TaN (tantalum nitride) (P-6m2, no. 187), randomly distributed Si_Ta substitutional defects, 5.9 per 100 lattice sites, or 12% of the Ta sites by DFT-PBEsol => density 13.9 g/cc, volume change relative to the perfect crystal with the same number of lattice sites (uncertainty at least 0.5 percentage points) -0.3 %
HCl adsorbed on Ir(111) with an Cl precoverage of 6.8 nm⁻², 1.03 nm² cell by rev-vdW-DF2 (remark: this method missed its lab check on clean surfaces; an adsorbed state may be short-lived; it binds differently on the clean surface) => change in adsorption energy relative to the clean surface (positive = weaker binding) -0.03 eV